1. H₂Mn₂O₃ [P-3m1, trigonal]: rev-vdW-DF2 (remark: not the ground state) total magnetic moment per atom 1.43 μB/atom
2. carbon dioxide [Pbcn, orthorhombic], at 0.5 GPa: HSE06+D3 largest O–ligand distance in the first coordination shell 1.162 Å, (V − V0)/V0 -6.031 %
3. C₃₄H₄₂N₆NiS₄ [P-1, triclinic], at 0.5 GPa: r2SCAN+rVV10 calculated Eg^dir 0.652 eV
4. FePt4PdSb [P4/mmm]: SevenNet-0 (machine-learned potential) average volume per atom 17.2 Å³ per atom